Calculated properties

Be2Si2PBi3 (space group C2) by r2SCAN-L -> hole effective mass (harmonic mean over directions) 0.155 mₑ
rhombohedral perovskite BiAlO₃ by HSE06+BSE -> refractive index at 589 nm including excitonic effects 2.582
BaIrF₆ (space group No. 166) by DFT (LDA) -> B0 96 GPa
La2PtAgZn4 (space group Amm2) by SevenNet-l3i5 (machine-learned potential) -> formation enthalpy -0.5 eV/atom